In experiments on CdTe (F-43m), the shear modulus is 14.2 GPa. In experiments on CdTe (cubic, F-43m), the Young's modulus is 36.52 GPa. With r2SCAN meta-GGA, we obtain for B1 cadmium telluride a DOS(E_F) of 0.420 states/eV per atom, a Fermi velocity averaged over the Fermi surface of 4.307 10⁵ m/s, an arithmetic mean of the Voigt and Reuss shear moduli of 22.26 GPa, a Young's modulus E in the Hill approximation of 58.64 GPa, a C11 of 90.06 GPa and a C12 of 35.21 GPa.
With DFT (PBE), we obtain for YNbC2 (R-3m) a DOS(E_F) of 0.174 states/eV per atom and a Fermi velocity averaged over the Fermi surface of 5.155 10⁵ m/s.
With PW91, we obtain for PtNiGe2 (Pmn2_1) a DOS(E_F) of 0.317 states/eV per atom.
With DFT (PBEsol), we obtain for Zr2Nb3C2N3 (Cm) (+4.5% uniaxial strain along [100], other dimensions held) a DOS(E_F) of 0.361 states/eV per atom, an E_strained − E_unstrained of 31.61 meV per atom and an applied uniaxial stress (σ > 0 for tension) of 19.02 GPa.
In experiments on Rh (Fm-3m), the shear modulus is 150 GPa (298 K), the Young's modulus is 378.54 GPa, the C11 is 413 GPa (fcc, 300 K) and the C12 is 194 GPa (single crystal). Calculations on fcc metallic rhodium with r2SCAN meta-GGA yield a DOS(E_F) of 1.206 states/eV per atom, a Fermi velocity averaged over the Fermi surface of 6.496 10⁵ m/s, an arithmetic mean of the Voigt and Reuss shear moduli of 164.1 GPa, a Young's modulus E in the Hill approximation of 412.5 GPa, a C11 of 447.5 GPa and a C12 of 200.5 GPa.
With DFT (PBE), we obtain for YZr3 (Pm-3m) (remark: doubtful) a DOS(E_F) of 1.742 states/eV per atom.
With DFT (PBEsol), we obtain for HfZrCN (P-6m2) ((0001)-plane biaxial strain: -3%) a DOS(E_F) of 0.265 states/eV per atom.
Calculations on Au7Ag (Pmmm) (uniaxial strain ε = +0.75% along [001]) with PW91 yield a DOS(E_F) of 0.294 states/eV per atom.
Calculations on VNbN2 (P-6m2) ((11-20)-plane biaxial strain: +1%) with DFT (PBE) yield a DOS(E_F) of 0.302 states/eV per atom, a Fermi velocity averaged over the Fermi surface of 3.056 10⁵ m/s, an E_strained − E_unstrained of 3.811 meV per atom and a direction-averaged in-plane stress σ_ip (positive for tension) of 6.397 GPa.
With PBE+U, we obtain for Pb2BiTaO6 (P4/mmm) a DOS(E_F) of 0.175 states/eV per atom.
Calculations on TiSiTe2 (Pmm2) (P = 4.5 GPa) with r2SCAN meta-GGA yield a DOS(E_F) of 0.462 states/eV per atom.
Calculations on AgAl (Pmmn) ((010)-plane biaxial strain: +1.2%) with DFT (PBE) yield a DOS(E_F) of 0.243 states/eV per atom, an E_strained − E_unstrained of 1.315 meV per atom and a direction-averaged in-plane stress σ_ip (positive for tension) of 0.963 GPa.
With PBE+D4, we obtain for Mg7La (P4/mmm) ((001)-plane biaxial strain: -2%) (remark: doubtful) a DOS(E_F) of 0.481 states/eV per atom.
With r2SCAN meta-GGA, we obtain for Co2ZrSn2 (I4/mmm) a DOS(E_F) of 0.628 states/eV per atom.
With DFT (PBE), we obtain for TaSiC2 (P6_3mc) (P = 9 GPa) a DOS(E_F) of 0.361 states/eV per atom.
With r2SCAN meta-GGA, we obtain for NbMo3N4 (P-6m2) a DOS(E_F) of 0.314 states/eV per atom.
Calculations on Ba2HgFeS4 (P4/mmm) with DFT (PBEsol) yield a DOS(E_F) of 0.310 states/eV per atom, a spin polarisation of the electronic states near the Fermi level of -75.28 %, an arithmetic mean of the Voigt and Reuss shear moduli of 12.02 GPa, a Young's modulus E in the Hill approximation of 32.58 GPa, a C11 of 86.46 GPa and a C12 of 28.57 GPa.
With PBE+D4, we obtain for anti-CdI2-type argentous oxide (uniaxial strain ε = +1% along [11-20]) a DOS(E_F) of 0.668 states/eV per atom, a Fermi velocity averaged over the Fermi surface of 3.683 10⁵ m/s, an E_strained − E_unstrained of 0.192 meV per atom and an applied uniaxial stress (σ > 0 for tension) of 0.478 GPa.
Calculations on Ti2Fe4SnC (P4/mmm) ((100)-plane biaxial strain: -2.4%) with r2SCAN meta-GGA yield a DOS(E_F) of 0.052 states/eV per atom, an E_strained − E_unstrained of 17.79 meV per atom and a direction-averaged in-plane stress σ_ip (positive for tension) of -10.72 GPa.
With r2SCAN meta-GGA, we obtain for GeBiGaSe4 (I-4m2) (P = 4 GPa) a DOS(E_F) of 0.216 states/eV per atom.
With DFT (PBE), we obtain for W3Ru3AlSi2 (P-62m) (at 2 GPa) a DOS(E_F) of 0.721 states/eV per atom.
Calculations on SrZrSi2 (Amm2) ((001)-plane biaxial strain: +1%) with r2SCAN meta-GGA yield a DOS(E_F) of 0.477 states/eV per atom and a Fermi velocity averaged over the Fermi surface of 4.245 10⁵ m/s.
With DFT-LDA, we obtain for Ta2VC3 (P-3m1) (remark: doubtful) a DOS(E_F) of 0.399 states/eV per atom.
With DFT (PBE), we obtain for TaInB4 (Pmmm) a DOS(E_F) of 0.254 states/eV per atom, an arithmetic mean of the Voigt and Reuss shear moduli of 83.82 GPa and a Young's modulus E in the Hill approximation of 220.2 GPa.